Simulation summary

the complexation equilibrium [Co(C₃H₂O₄)(H₂O)₄](aq) + C₃H₂O₄²⁻(aq) ⇌ [Co(C₃H₂O₄)₂(H₂O)₂]²⁻(aq) + 2 H₂O (ligand, in any protonation state: malonate) was studied in ωB97M-V/SMD//B3LYP-D4 with no outer waters (remark: this method missed its lab check; the method's mean absolute error on like measurements is 8.1 log units), where its log10 of the binding constant at 25 °C equals 10.3 and its standard Gibbs energy of reaction at 25 °C equals -58.9 kJ/mol.

the reaction of [Ga(H₂O)₆]³⁺ with C₂H₃N₄⁻ in water to give [Ga(C₂H₄N₄)(OH)(H₂O)₄]²⁺ and H₂O (ligand, in any protonation state: 3-amino-1,2,4-triazole) was studied in ωB97M-V/SMD//B3LYP-D4 with 12 explicit outer waters (remark: this method missed its lab check; the method's mean absolute error on like measurements is 1.8 log units), where its log10 of the binding constant at 25 °C equals 12.0 and its standard Gibbs energy of reaction at 25 °C equals -68.6 kJ/mol.

the aqueous equilibrium [V(H2O)6]³⁺ + Cl⁻ ⇌ [VCl(H2O)5]²⁺ + H2O was studied in r2SCAN-D4/SMD//B3LYP-D4 with 12 explicit outer waters (remark: the same calculation in ωB97M-V/SMD missed its lab check; the method's mean absolute error on like measurements is 1.9 log units), where its log10 of the binding constant at 25 °C equals -1.2.

the formation of [Au(NH₃)(H₂O)]⁺ from [Au(H₂O)₂]⁺ and NH₃ in aqueous solution with release of H₂O was studied in ωB97M-V/C-PCM//B3LYP-D4 with no outer waters (remark: the same calculation in ωB97M-V/SMD missed its lab check), where its log10 of the binding constant at 25 °C equals 15.9.

Within ωB97M-V/SMD//B3LYP-D4 with no outer waters, the reaction of [Co(C₂H₄NO₂)(H₂O)₄]⁺ with C₂H₄NO₂⁻ in water yielding dissolved [Co(C₂H₄NO₂)₂(H₂O)₂] plus 2 H₂O (ligand, in any protonation state: glycinate) (remark: this method missed its lab check; the method's mean absolute error on like measurements is 8.1 log units) is found to have a log10 of the binding constant at 25 °C of 9.7 and a standard Gibbs energy of reaction at 25 °C of -55.5 kJ/mol.

the solution-phase equilibrium CH₂N₅⁻ + [Zn(H₂O)₆]²⁺ ⇌ [Zn(CH₂N₅)(H₂O)₅]⁺ + H₂O (solvent: water) (ligand, in any protonation state: 5-aminotetrazolate) was studied in PBE0-D3(BJ)/SMD//B3LYP-D4 with no outer waters (remark: the same calculation in ωB97M-V/SMD missed its lab check; the method's mean absolute error on like measurements is 8.8 log units), where its log10 of the binding constant at 25 °C equals 5.8.

the solution-phase equilibrium C₂H₆O₇P₂²⁻ + [Zn(H₂O)₆]²⁺ ⇌ [Zn(C₂H₆O₇P₂)(H₂O)₄]⁰ + 2 H₂O (solvent: water) (ligand, in any protonation state: 1-hydroxyethane-1,1-diphosphonate) was studied in ωB97M-V/SMD//B3LYP-D4 with no outer waters (remark: this method missed its lab check; the method's mean absolute error on like measurements is 8.1 log units), where its log10 of the binding constant at 25 °C equals 12.1 and its standard Gibbs energy of reaction at 25 °C equals -69.2 kJ/mol.

Within PBE0-D3(BJ)/SMD//B3LYP-D4 with 12 explicit outer waters, the formation of [Au(CH₄N₂S)(H₂O)]⁺ from [Au(H₂O)₂]⁺ and CH₄N₂S in aqueous solution with release of H₂O (ligand, in any protonation state: thiourea) (remark: the same calculation in ωB97M-V/SMD missed its lab check; the method's mean absolute error on like measurements is 2.2 log units; a structure keeps a stray imaginary mode) is found to have a log10 of the binding constant at 25 °C of 14.8.

the reaction of [Cu(H₂O)₄]⁺ with C₃H₆NO₃⁻ in water yielding dissolved [Cu(C₃H₆NO₃)(H₂O)₂] plus 2 H₂O (ligand, in any protonation state: L-serinate) was studied in ωB97M-V/SMD//B3LYP-D4 with no outer waters (remark: this method missed its lab check; the method's mean absolute error on like measurements is 8.1 log units; a structure keeps a stray imaginary mode), where its log10 of the binding constant at 25 °C equals 9.2 and its standard Gibbs energy of reaction at 25 °C equals -52.7 kJ/mol.

Within r2SCAN-D4/SMD//B3LYP-D4 with no outer waters, the aqueous equilibrium [In(H2O)6]³⁺ + C10H8N2 ⇌ [In(C10H8N2)(H2O)4]³⁺ + 2 H2O (ligand, in any protonation state: 2,2′-bipyridine) (remark: the same calculation in ωB97M-V/SMD missed its lab check; the method's mean absolute error on like measurements is 8.8 log units) is found to have a log10 of the binding constant at 25 °C of 12.4.

Within r2SCAN-D4/SMD//B3LYP-D4 with 12 explicit outer waters, the aqueous-phase conversion of [CeCl(H₂O)₇]³⁺ to [CeCl₂(H₂O)₆]²⁺ by coordination of Cl⁻ and loss of H₂O (remark: the same calculation in ωB97M-V/SMD missed its lab check; the method's mean absolute error on like measurements is 1.9 log units) is found to have a log10 of the binding constant at 25 °C of -0.4.

Within ωB97M-V/SMD//B3LYP-D4 with 12 explicit outer waters, the ligand exchange reaction [Co(NH₃)₄(H₂O)₂]²⁺ + NH₃ → [Co(NH₃)₅(H₂O)]²⁺ + H₂O in water (remark: this method missed its lab check; the method's mean absolute error on like measurements is 1.8 log units) is found to have a log10 of the binding constant at 25 °C of 0.7 and a standard Gibbs energy of reaction at 25 °C of -4.1 kJ/mol.